Calculated properties

We ran r²SCAN on the Mn-Fe-Ni compound MnFeNi$_4$ (C2/m) and found that its main component V$_{zz}$ of the EFG tensor at Mn is -0.34 ×10²¹ V/m², its EFG asymmetry (Mn) is 0.16, its Mn NQCC (absolute value) is 2.68 MHz, its highest ν$_{NQR}$(Mn) is 0.800 MHz, its main component V$_{zz}$ of the EFG tensor at Fe is -1.53 ×10²¹ V/m² and its EFG asymmetry (Fe) is 0.54.
We ran GW (G0W0@r²SCAN) on vacancy-ordered double perovskite Rb2SnBr6 (Fm-3m) and found that its calculated lowest direct bandgap is 3.51 eV, its quasiparticle renormalization factor Z at the VBM is 0.78, its quasi-particle pole strength at the conduction band bottom is 0.81, its calculated band-gap energy (incl. SOC) is 3.42 eV and its calculated direct gap E$_g$,dir with spin-orbit coupling included is 3.42 eV.
We ran r²SCAN+U on SrMn(PO4)2 (C2/m) and found that its electron occupation of the 3d subshell per manganese atom is 4.7, its occupied Mn 3d band centre relative to the VBM is -4.27 eV, its electron occupation of the 3p subshell per phosphorus atom is 1.0, its occupied P 3p band centre relative to the VBM is -5.03 eV, its electron occupation of the 2p subshell per oxygen atom is 5.0 and its occupied O 2p band centre relative to the VBM is -2.85 eV.
We ran r²SCAN+U on Mn6(PO4)4·H2O (Cc) and found that its ΔE to next VB (same spin) is 0.00 eV.
We ran r²SCAN on the calcium lanthanum zinc silicide Ca$_2$LaZn$_4$Si$_4$ (Immm) and found that its NN Si–Si separation is 2.37 Å, its nearest-neighbour Zn–Si distance is 2.38 Å, its nearest-neighbour Ca–Si distance is 3.18 Å and its nearest-neighbour La–Zn distance is 3.20 Å.
When the potassium lithium silver fluoride KLiAgF$_6$ (C2) is calculated with r²SCAN shifted to the HSE06 gap, the calculated excess of the optical onset over the energy gap is 0.06 eV, the optical absorption edge at 10 μm⁻¹ (direct transitions only) is 3.50 eV, the direct contribution to the absorption coefficient at 589 nm is 0.00 per μm and the η$_{max}$ of an ideal 0.5 μm thick solar cell (direct transitions only) is 4.9 %.
When the Sc-Mg-Cu compound ScMg$_2$Cu (Cmcm) is calculated with r²SCAN, the second-order elastic constant C$_{11}$ is 72.0 GPa, the second-order elastic constant C$_{12}$ is 51.7 GPa, the second-order elastic constant C$_{13}$ is 56.5 GPa, the second-order elastic constant C$_{22}$ is 85.3 GPa, the second-order elastic constant C$_{23}$ is 39.2 GPa and the second-order elastic constant C$_{33}$ is 88.2 GPa.
We ran r²SCAN on Sr$_4$CaYCu$_4$Ga$_2$O$_{14}$ (C2) and found that its logarithmic volume derivative of the magnetic moment is 1.27 and its modulus of hydrostatic compression is 125 GPa.
When Rh3PdSi2 (Pmc21) is calculated with r²SCAN, the abs. cross section per particle volume (small sphere in water, 400–700 nm) is 17 μm²/μm³ and the abs. cross section per particle volume (small sphere in water, 700–1350 nm) is 5.1 μm²/μm³.
We ran r²SCAN on the Ru-Rh-Pt compound RuRh$_2$Pt$_9$ (P4/mmm) and found that its largest on-site spin moment (sphere-integrated) is 1.71 Bohr magnetons.
When tin sesquiselenide (Cc) is calculated with r²SCAN+rVV10, the ∂E$_g$/∂p is -157 meV/GPa, the calculated ∂E$_g$/∂(ln V) is 2.80 eV, the calculated dE_g^dir/d ln V is 3.00 eV and the modulus of hydrostatic compression is 17.9 GPa.
When LaCoBN (P4/nmm) is calculated with r²SCAN, the enthalpy of formation is -1.0 eV atom⁻¹.
We ran r²SCAN on TiRuRhSb (I-4m2) and found that its average volume per atom is 15 Å3/atom.
When the titanium chromium silicide Ti$_2$Cr$_4$Si$_5$ (Ibam) is calculated with r²SCAN, the second-order elastic constant C$_{44}$ is 127 GPa, the second-order elastic constant C$_{55}$ is 113 GPa and the second-order elastic constant C$_{66}$ is 137 GPa.
When Cr$_2$ZrSbO$_8$ (Cmmm) is calculated with r²SCAN+U, the average volume per atom is 11 Å3/atom.
When the lithium silver calcium fluoride Li$_4$Ag$_3$CaF$_{12}$ (Im-3) is calculated with HSE06, the highest Ag on-site moment magnitude within atom-centered spheres is 0.61 Bohr magnetons.